Calculated properties

crystal  space group  functional  remark  formation energy from the elements [eV/atom]  experiment
NbNiSn  F-43m  MACE-MPA-0 (machine-learned potential)  -  -0.3  -
As2 Ga1 In5 Sb4  P3m1  PET-OMat-S (machine-learned potential)  -  -0.1  -
Cd1 Cl3 I1 Sr1  R3m  LDA  doubtful: it includes the strain energy of another functional's geometry  -1.7  -
Al3 Bi3 Cd2 S3 Zn1  Cm  SevenNet-0 (machine-learned potential)  -  -0.3  -
Sr4Te2BrCl3  Cm  PET-OMat-S+D3(BJ) (machine-learned potential)  -  -2.3  -
magnesium orthosilicate  P-3m1  LAK  doubtful: it includes the strain energy of another functional's geometry  -3.1  Mg2SiO4 (forsterite, Pnma): formation enthalpy -2176.9 kJ/mol, or -3.2232 eV/atom (298 K)
Cd1 Pb2 Sn1 Te4  R-3m  HSE06  -  -0.4  -
Ni3 Se4 V1  P-43m  PBEsol  -  -0.5  -
Ca5 S2 Se4 Sr1  C2/m  PET-OMat-S (machine-learned potential)  -  -2.1  -
S2 Se4 Sn2 Zr1  P3m1  SCAN+rVV10  -  -0.8  -
As2 Nb1 P4 Ta5  P1  r2SCAN  -  -0.9  -
Al3 N1 P1 Sb1  P3m1  r2SCAN  -  -0.4  -
W3Zn2CdGe6  Fmmm  PBEsol  -  0.4  -
ordered In0.25Al0.75  Cmmm  MACE-MPA-0 (machine-learned potential)  -  0.2  -
MgCdZn3S5  R3m  LDA  doubtful: it includes the strain energy of another functional's geometry  -1.0  -
Ba1 H1 Na1 O1  P4/nmm  SevenNet-l3i5 (machine-learned potential)  -  -1.3  -
MoIrGe  F-43m  PBEsol  -  -0.1  -
PtSi3C3Sn  Pm  r2SCAN  -  0.1  -
LaW2Si2C  P4/mmm  r²SCAN+SOC  -  -0.4  -
Ir1 K1 Se2  P-3m1  r²SCAN+D3(BJ)-ATM  -  -0.8  -
Ag2 Ge1 O6 Te1  R3  r²SCAN+D3(BJ)-ATM  -  -1.1  -
I7 Pb1 Sn1 Y1  Cm  PET-OMAD-S (machine-learned potential)  -  -1.1  -
SrGe2Cl6  C2/m  r2SCAN  doubtful: it includes the strain energy of another functional's geometry  -1.4  -
K1 Li1 Mg1 S2  I-4m2  LAK  -  -1.6  -